Computed values

[dielectric-dependent range-separated hybrid r²SCAN] neighbouring pair of Se vacancies, one in the top and one in the bottom Se sublayer, in free-standing monolayer 1T-ZrSe2 (remark: a further charge may be stable): stable charge state, max. = 2 e, most negative thermodynamically stable charge = 0.00 e
[HSE06 hybrid DFT] cubic perovskite SrTiO3, Mg atom occupying a Ti lattice site (remark: a further charge may be stable): most positive stable charge = 0.00 e, minimum stable charge q_min = -2 e
[DD-RSH-CAM] A-La2O3, Re atom occupying a La lattice site (remark: a further charge may be stable): most positive stable charge = 4 e, minimum stable charge q_min = -4 e
[r²SCAN+rVV10 with HSE06 band edges] α-GeSe (Pnma, orthorhombic), Ni atom occupying a Ge lattice site (remark: this method missed its lab check): most positive stable charge = 0.00 e, minimum stable charge q_min = -2 e